DFT results

At the r²SCAN level, Al₅Zn₂P₉ (I-4m2, tetragonal) shows a calculated density of 2.83 g cm⁻³, an energy above the convex hull of competing phases of 99 meV/atom, a cohesive energy per atom of 3.71 eV per atom and a density of states at the Fermi level of 0.02 per eV per atom. According to r²SCAN, NbPO₅ (P4₂, tetragonal) has a calculated density of 4.57 g cm⁻³ and a cohesive energy per atom of 5.83 eV per atom. At the r2SCAN+rVV10 level, Ge₂SiS₆ (I-42d, tetragonal) shows a calculated density of 2.96 g cm⁻³, an energy above the convex hull of competing phases of 0 meV/atom and a cohesive energy per atom of 4.01 eV per atom. According to r2SCAN+rVV10, MoP4 (C2/c) (no spin) has a calculated density of 4.51 g cm⁻³, a cohesive energy per atom of 4.45 eV per atom and a density of states at the Fermi level of 0.057 per eV per atom. According to r2SCAN+rVV10, Bi₂FeW (P-3m1, trigonal) has a calculated density of 11.04 g cm⁻³, an energy above the convex hull of competing phases of 73 meV/atom, a cohesive energy per atom of 4.53 eV per atom and a density of states at the Fermi level of 0.35 per eV per atom. At the r²SCAN level, LaAlZrO5 (C2) shows a calculated density of 6.08 g cm⁻³ and an energy above the convex hull of competing phases of 68 meV/atom. According to r2SCAN+rVV10, CrSn3P4 (P-3) has a calculated density of 4.80 g cm⁻³, an energy above the convex hull of competing phases of 84 meV/atom, a cohesive energy per atom of 3.66 eV per atom and a density of states at the Fermi level of 0.23 per eV per atom. At the r²SCAN level, Ba3RhSe5 (P21/c) shows a calculated density of 5.37 g cm⁻³, an energy above the convex hull of competing phases of 44 meV/atom, a cohesive energy per atom of 4.41 eV per atom and a density of states at the Fermi level of 0.16 per eV per atom. According to r2SCAN+rVV10, Pd₃Cu₂Te₄ (P-3m1, trigonal) has a calculated density of 8.74 g cm⁻³, an energy above the convex hull of competing phases of 30 meV/atom, a cohesive energy per atom of 3.77 eV per atom and a density of states at the Fermi level of 0.39 per eV per atom. According to r²SCAN, Ru₃TiB₂ (P2₁/m, monoclinic) has a calculated density of 9.11 g cm⁻³, an energy above the convex hull of competing phases of 99 meV/atom, a cohesive energy per atom of 6.45 eV per atom and a density of states at the Fermi level of 0.51 per eV per atom. According to r²SCAN, bixbyite In2O3 (Ia-3) (no spin) has a calculated density of 7.04 g cm⁻³ and a cohesive energy per atom of 4.51 eV per atom. In the lab, In2O3 (bcc, Ia-3) shows a density of 7.18 g/cm³. In the lab, In2O3 (cubic, Ia-3) shows a cohesive energy of 4.4626 eV per atom (0 K). At the r²SCAN level, Zr₃O (C2/m, monoclinic) shows a calculated density of 6.71 g cm⁻³, a cohesive energy per atom of 6.38 eV per atom and a density of states at the Fermi level of 0.683 per eV per atom. At the r²SCAN level, PdLa₂SiO₆ (P-1, triclinic) shows a calculated density of 5.75 g cm⁻³, an energy above the convex hull of competing phases of 86 meV/atom and a cohesive energy per atom of 6.28 eV per atom. According to r2SCAN+U, MoNiO₄ (P-42₁m, tetragonal) has a calculated density of 5.65 g cm⁻³. At the r²SCAN level, SnFe₂Ge (R-3m, rhombohedral) shows a calculated density of 7.22 g cm⁻³, an energy above the convex hull of competing phases of 302 meV/atom, a cohesive energy per atom of 3.87 eV per atom and a density of states at the Fermi level of 0.37 per eV per atom. At the r²SCAN level, RhRu2O6 (Pbcn) shows a calculated density of 7.15 g cm⁻³, an energy above the convex hull of competing phases of 52 meV/atom, a cohesive energy per atom of 4.98 eV per atom and a density of states at the Fermi level of 0.39 per eV per atom.